Crystal, Space group, Case, Functional, Heat of formation [eV per atom]
Ba15EuNi16O32, Pm, -, r2SCAN+U, -2.0
Cd2ZnTeSe2, P3m1, -, r2SCAN, -0.7
CsTi₆O₆N₃, "P3̄1m, no. 162", -, r2SCAN, -2.7
SrPbTe₂, "P3̄m1, no. 164", -, r2SCAN+rVV10, -1.3
Mg₁₁GaSe₈S₄, "P1, no. 1", -, HSEsol, -1.3
Ni₈Nb₁₅MoO₄₈, "P1, no. 1", -, r2SCAN+U, -2.6
Mn₂FeCo₅Sn₂, "I4/mmm, no. 139", -, r2SCAN, -0.1
Li₂AcInSe₄, "P3₁21, no. 152", -, r2SCAN, -1.5
Na₂Ca(O₂)₂, "I4̄2d, no. 122", -, r2SCAN, -1.6
Zr3O, R-3, -, r2SCAN, -1.5
Na₂NbSbO₆, "R3̄, no. 148", -, r2SCAN, -2.2
HfZrGeO6, P321, -, r2SCAN, -3.1
Ga₅Rh₃GeO₁₄, "R3, no. 146", -, r2SCAN, -1.6
Sr₄ZrIr₂O₉, "P321, no. 150", -, r2SCAN, -2.5
Li₂SrGe, "Pmmn, no. 59", -, r2SCAN, -0.5
K₂Ba₅F₁₂, "R3̄m, no. 166", -, r2SCAN+rVV10, -3.9
Tl₂VO₄(AsO₄), "Amm2, no. 38", -, r2SCAN+rVV10, -1.5
TlBi₁₅O₈F₃₂, "P1, no. 1", -, r2SCAN+rVV10, -2.4
Tl₆SiCS₇, "R3, no. 146", -, r2SCAN+rVV10, -0.4
In₁₆RuMo₇O₄₈, "Cmmm, no. 65", -, r2SCANh, -1.8
Hf2C, R-3m, -, r2SCAN+D4, -0.7
Sc₆RuPd₂, "P6̄2m, no. 189", -, r2SCAN, -0.6
B4As3S4, P-3, -, r2SCAN+rVV10, -0.3
YCu₄Al₈, "I4/mmm, no. 139", -, r2SCAN, -0.3
RbNb3Mo2O14, Imm2, -, HSE06, -2.4
NaTaN₂, "Pmmn, no. 59", -, r2SCAN+rVV10, -1.1
Cu3VO4, C222, -, r2SCAN+U, -1.3
Mn13(As3O6)4(OH)14, P-1, -, r2SCAN+U+rVV10, -1.5
Li₂ZnOsO₆, "R3, no. 146", -, r2SCAN+rVV10, -1.5
IrPd₂Sb₂Te, "Pnma, no. 62", -, r2SCAN, -0.3
PtSiS, "Pca2₁, no. 29", -, r2SCAN+rVV10, -0.8
Ca₃SiO₄(O₂), "P2₁, no. 4", nonmagnetic calculation, r2SCAN+rVV10, -3.0